{"compound": "Se1 Te1 Ti1", "space_group": "P-3m1", "method": "r2SCAN+rVV10", "net moment [μB per atom]": 0.0}
{"compound": "Ba2CaGa", "space_group": "Cmcm", "method": "DFT (r2SCAN)", "volume [Å³ per atom]": 44}